Relaxed structures from a DFT study of a Ge dangling bond (backed by two O and one Ge) near the interface of GeO2 on Ge(001) (model 2)

They can include metastable forms and reference structures, such as a clean host or a free molecule. Learned potentials proposed many of the starting structures, and made any amorphous part.

A reaction's end (Ge124H6O64), relaxed in HSE06:
194
Lattice="11.3532 0 0 0 11.3532 0 -0.3471 0.6245 28.2975" pbc="T T T"
O 11.118 2.515 0.098
Ge 4.582 4.325 0.119
Ge 7.652 1.68 0.196
O 6.218 8.175 0.154
O 0.679 8.384 0.201
O 3.978 9.793 0.363
O 9.855 10.162 0.901
O 9.545 4.511 1.038
Ge 2.906 5.705 1.415
Ge 5.209 8.966 1.354
Ge 11.072 9.019 1.548
Ge 5.869 2.832 1.561
Ge 8.71 11.342 1.634
Ge 8.405 5.725 1.652
Ge 2.25 0.758 1.775
Ge 0.384 2.441 1.764
Ge 1.375 4.418 2.846
Ge 4.118 7.284 2.849
Ge 6.906 10.155 2.82
Ge 9.813 7.32 2.859
Ge 4.199 1.649 2.967
Ge 1.288 10.227 3.015
Ge 9.922 1.504 3.127
Ge 6.974 4.392 3.084
Ge 11.262 5.861 4.242
Ge 2.716 8.695 4.306
Ge 8.321 8.69 4.269
Ge 5.578 0.182 4.353
Ge 8.459 2.996 4.421
Ge 2.807 3.113 4.373
Ge 5.544 5.914 4.361
Ge 11.264 0.131 4.578
Ge 1.29 7.273 5.73
Ge 1.393 1.641 5.8
Ge 6.99 1.593 5.796
Ge 4.153 4.509 5.824
Ge 9.894 4.452 5.758
Ge 7.002 7.285 5.775
Ge 4.162 10.094 5.752
Ge 9.74 10.054 5.801
Ge 2.772 0.185 7.185
Ge 8.39 0.165 7.216
Ge -0.053 3.04 7.199
Ge 5.579 3.047 7.19
Ge 2.706 5.896 7.208
Ge 8.44 5.854 7.161
Ge 5.579 8.697 7.191
Ge 11.203 8.656 7.177
Ge 4.165 1.616 8.611
Ge 9.849 1.6 8.589
Ge 1.324 4.453 8.648
Ge 7.012 4.455 8.596
Ge 9.829 7.242 8.63
Ge 4.158 7.286 8.613
Ge 1.294 10.123 8.552
Ge 6.98 10.118 8.635
Ge 8.429 3.029 9.991
Ge 5.577 5.85 10.031
Ge 2.719 8.724 9.967
Ge 8.394 8.665 10.021
Ge -0.088 11.538 10.02
Ge 5.58 11.57 10.025
Ge 2.748 3.023 10.051
Ge -0.106 5.845 10.062
Ge 6.994 1.658 11.426
Ge 1.351 7.295 11.407
Ge 4.13 10.141 11.377
Ge 9.836 10.081 11.404
Ge 1.323 1.606 11.475
Ge 4.176 4.431 11.487
Ge 9.816 4.414 11.46
Ge 6.969 7.275 11.475
Ge 8.375 11.509 12.746
Ge -0.078 8.669 12.822
Ge 5.488 8.722 12.815
Ge -0.109 3.026 12.895
Ge 5.604 3.036 12.94
Ge 8.389 5.825 12.875
Ge 2.764 5.908 12.853
Ge 2.79 11.539 12.853
Ge 9.77 1.512 14.182
Ge 9.904 7.2 14.232
Ge 1.385 10.063 14.208
Ge 6.913 10.165 14.167
Ge 4.219 1.541 14.338
Ge 1.333 4.521 14.259
Ge 4.122 7.339 14.342
Ge 6.991 4.476 14.415
Ge 8.263 8.569 15.374
Ge -0.038 11.51 15.494
Ge 8.392 2.902 15.637
Ge 2.798 3.093 15.557
Ge -0.104 5.847 15.794
Ge 5.856 6.292 15.763
Ge 2.67 8.693 15.805
Ge 5.619 11.447 15.828
O 7.139 7.439 16.126
H 3.643 3.951 16.509
Ge 1.205 1.777 16.779
O 8.829 9.427 16.792
Ge 10.111 3.989 16.946
Ge 7.047 1.592 17.178
Ge 10.38 10.105 17.23
Ge 1.042 7.47 17.283
Ge 4.034 10.117 17.259
O 5.249 6.207 17.434
O 0.051 2.916 17.518
O -0.013 8.767 17.867
O 5.911 2.707 18.025
Ge 2.587 0.545 18.362
O 9.229 4.286 18.444
O 4.572 8.914 18.476
O 9.982 11.257 18.488
O 1.642 6.638 18.734
Ge 5.294 7.348 18.771
Ge 8.351 0.447 18.901
O 7.336 10.359 18.972
O 3.356 1.976 19.109
Ge 5.002 2.38 19.478
O 1.58 11.018 19.502
O 6.789 7.721 19.608
O 4.403 6.394 19.948
Ge 9.835 4.276 20.071
O 5.657 0.915 20.169
H 8.501 1.173 20.233
O 10.756 5.75 20.271
Ge 1.146 5.919 20.253
Ge 7.282 9.248 20.292
O 10.813 2.889 20.49
O 1.837 4.307 20.493
O 5.152 3.642 20.647
O 8.399 4.051 21.013
O 8.842 9.046 21.011
Ge 1.066 11.268 21.144
Ge 5.012 5.293 21.151
Ge 0.942 3.08 21.393
O 10.722 11.036 21.398
O 1.643 1.508 21.584
O 1.566 6.899 21.631
O 6.332 9.976 21.586
Ge 5.703 11.585 21.766
O 6.494 5.843 21.872
O 1.793 9.969 22.025
O 3.968 8.291 22.328
Ge 9.732 9.894 22.256
Ge 7.845 4.903 22.418
O 3.842 5.379 22.436
O 4.165 11.309 22.519
H 9.531 1.972 22.633
O 6.482 1.425 22.738
Ge 2.973 6.864 22.656
Ge 3.316 9.836 22.815
O 9.197 5.867 22.922
O 0.622 3.685 22.993
O 10.391 8.547 23.13
H 9.657 2.307 23.283
O 8.76 10.872 23.328
O 7.387 3.891 23.747
Ge 9.348 7.335 23.833
O 7.707 7.935 24.012
Ge 6.709 2.36 24.18
O 0.625 11.031 24.262
O 2.645 6.962 24.37
H 1.367 10.428 24.433
O 3.01 9.745 24.553
Ge 0.957 3.295 24.653
O 2.591 2.702 24.785
Ge 8.463 11.214 25.01
O 7.843 1.487 25.17
O 5.348 2.773 25.17
O 10.229 7.049 25.288
O -0.094 2.127 25.411
O 0.722 4.809 25.446
O 5.114 8.138 25.375
Ge 3.368 8.214 25.36
Ge 6.825 8.484 25.417
O 7.162 10.192 25.594
Ge 0.121 11.774 25.743
Ge 3.83 2.734 25.997
O 9.856 11.16 26.067
Ge 10.783 5.688 26.192
O 9.392 4.69 26.552
O 7.524 7.557 26.716
O 2.521 8.168 26.867
O 3.839 1.301 27.003
O 3.535 4.125 27.013
O 1.266 11.384 27.008
H 6.644 1.818 27.217
O 0.155 6.389 27.603
O 5.348 6.106 27.687
Ge 2.676 11.785 28.003
Ge 9.182 3.871 28.088
Ge 1.323 7.617 28.055
Ge 6.615 7.229 28.17

A reaction's end (Ge124H6O64), relaxed in HSE06:
194
Lattice="11.3532 0 0 0 11.3532 0 -0.3471 0.6245 28.2975" pbc="T T T"
O 11.101 2.516 0.091
Ge 4.57 4.338 0.107
Ge 7.638 1.683 0.182
O 6.205 8.187 0.169
O 0.614 8.343 0.18
O 3.976 9.816 0.349
O 9.828 10.154 0.894
O 9.531 4.521 1.022
Ge 2.89 5.702 1.42
Ge 5.186 8.979 1.358
Ge 5.85 2.832 1.547
Ge 11.043 9.008 1.538
Ge 8.387 5.724 1.649
Ge 8.688 11.341 1.625
Ge 2.23 0.758 1.77
Ge 0.363 2.441 1.758
Ge 1.356 4.413 2.846
Ge 4.098 7.287 2.848
Ge 6.886 10.159 2.82
Ge 9.79 7.317 2.861
Ge 4.18 1.649 2.959
Ge 1.266 10.218 2.999
Ge 9.9 1.501 3.12
Ge 6.954 4.387 3.076
Ge 11.241 5.856 4.24
Ge 2.69 8.692 4.303
Ge 8.297 8.687 4.268
Ge 5.555 0.181 4.351
Ge 8.435 2.99 4.417
Ge 2.786 3.106 4.371
Ge 5.523 5.909 4.355
Ge 11.242 0.121 4.565
Ge 1.268 7.267 5.729
Ge 4.138 10.089 5.747
Ge 1.371 1.629 5.792
Ge 6.967 1.588 5.795
Ge 9.871 4.445 5.754
Ge 4.132 4.503 5.819
Ge 6.979 7.279 5.772
Ge 9.719 10.048 5.797
Ge 2.747 0.176 7.182
Ge -0.077 3.028 7.192
Ge 5.554 3.038 7.188
Ge 8.416 5.847 7.159
Ge 2.684 5.886 7.205
Ge 11.179 8.647 7.175
Ge 5.554 8.688 7.186
Ge 8.367 11.51 7.212
Ge 4.137 1.606 8.61
Ge 9.826 1.59 8.585
Ge 1.299 4.44 8.642
Ge 6.989 4.444 8.591
Ge 9.805 7.234 8.631
Ge 4.136 7.275 8.61
Ge 1.271 10.112 8.55
Ge 6.955 10.108 8.63
Ge 8.405 3.017 9.986
Ge 5.554 5.835 10.027
Ge 2.695 8.709 9.963
Ge 8.368 8.657 10.023
Ge -0.113 11.526 10.016
Ge 5.552 11.556 10.021
Ge 2.719 3.011 10.053
Ge 11.221 5.828 10.058
Ge 6.966 1.646 11.418
Ge 1.328 7.276 11.4
Ge 4.106 10.123 11.374
Ge 9.81 10.076 11.407
Ge 1.291 1.593 11.477
Ge 4.151 4.418 11.485
Ge 9.79 4.398 11.46
Ge 6.947 7.254 11.47
Ge 8.347 11.509 12.747
Ge -0.103 8.649 12.809
Ge 5.461 8.693 12.808
Ge 2.762 11.521 12.846
Ge -0.144 3.009 12.904
Ge 5.58 3.021 12.936
Ge 8.367 5.809 12.879
Ge 2.736 5.888 12.853
Ge 6.898 10.131 14.146
Ge 9.719 1.516 14.207
Ge 9.892 7.181 14.231
Ge 1.355 10.041 14.195
Ge 4.198 1.517 14.325
Ge 1.308 4.499 14.262
Ge 4.091 7.32 14.343
Ge 6.96 4.464 14.417
Ge 8.249 8.547 15.367
Ge -0.091 11.47 15.472
Ge 2.772 3.059 15.55
Ge 8.343 2.911 15.685
Ge -0.117 5.834 15.803
Ge 5.826 6.277 15.767
Ge 2.636 8.673 15.797
Ge 5.586 11.391 15.79
O 7.113 7.422 16.106
H 3.597 3.914 16.519
Ge 1.158 1.733 16.736
O 8.809 9.372 16.806
Ge 10.086 4.003 16.982
Ge 6.959 1.546 17.151
Ge 4.001 10.093 17.246
Ge 10.353 10.073 17.232
Ge 1.036 7.449 17.306
O 0.018 2.887 17.463
O 5.268 6.189 17.457
O 5.648 2.559 17.883
O -0.026 8.747 17.883
Ge 2.508 0.489 18.329
O 9.346 4.37 18.546
O 4.538 8.894 18.466
O 9.937 11.256 18.455
O 1.689 6.621 18.741
Ge 5.295 7.352 18.781
Ge 8.31 0.446 18.883
O 7.291 10.362 18.95
O 3.215 1.916 19.13
H 7.281 3.406 19.2
Ge 4.87 2.322 19.432
O 1.514 10.968 19.482
O 6.776 7.756 19.629
H 7.398 3.132 19.879
O 4.426 6.389 19.97
Ge 10.048 4.212 20.131
O 5.57 0.895 20.16
H 8.491 1.128 20.235
O 11.091 2.822 20.308
Ge 1.307 5.906 20.3
Ge 7.277 9.284 20.297
O 10.927 5.698 20.399
O 4.976 3.588 20.596
O 2.038 4.314 20.584
O 8.857 9.121 20.992
Ge 5.088 5.237 21.1
Ge 1.122 11.244 21.152
O 8.834 3.842 21.315
Ge 1.115 3.021 21.361
O 10.779 11.069 21.436
O 6.715 5.65 21.537
O 1.795 1.446 21.604
O 1.766 6.905 21.648
O 6.364 10.038 21.603
Ge 5.71 11.637 21.783
O 1.893 9.949 22.001
Ge 9.732 9.958 22.257
Ge 7.98 4.86 22.424
O 4.102 8.339 22.413
O 4.106 5.435 22.523
O 6.498 1.544 22.672
Ge 3.153 6.876 22.697
O 4.246 11.336 22.666
O 0.57 3.563 22.925
Ge 3.375 9.859 22.873
O 9.211 5.951 22.957
O 10.367 8.621 23.167
O 8.768 10.972 23.305
O 7.344 3.978 23.771
Ge 9.328 7.41 23.872
O 7.682 8.001 24.027
Ge 6.704 2.415 24.163
O 0.646 11.065 24.252
O 2.746 6.941 24.396
H 1.366 10.437 24.433
Ge 0.927 3.302 24.603
O 2.975 9.742 24.588
O 2.583 2.77 24.744
Ge 8.469 11.274 24.994
O 7.864 1.554 25.131
O 5.337 2.767 25.165
O 0.644 4.859 25.292
O 10.187 7.115 25.341
O -0.081 2.147 25.433
Ge 3.374 8.227 25.402
O 5.118 8.218 25.445
Ge 6.826 8.553 25.449
O 7.169 10.262 25.595
Ge 0.127 11.79 25.737
Ge 3.807 2.763 25.972
O 9.857 11.187 26.052
Ge 10.759 5.703 26.16
O 9.379 4.695 26.535
O 7.528 7.611 26.736
O 2.506 8.167 26.893
O 3.796 1.327 26.975
O 3.52 4.151 26.996
O 1.247 11.372 27.015
H 6.63 1.822 27.202
O 0.197 6.322 27.574
O 5.34 6.12 27.68
Ge 2.66 11.8 27.994
Ge 9.17 3.879 28.073
Ge 1.298 7.597 28.06
Ge 6.603 7.245 28.172
